Calculated properties

We ran PBEsol on HSE06 geometries on Hg on Mg's site in MgO (space group Fm-3m) (charge -1, spin 1/2, about Oh symmetry) and found that its net spin on all the Hg atoms is 0.26 electrons, its net spin on all the Mg atoms is 0.17 electrons and its net spin on all the O atoms is 0.56 electrons.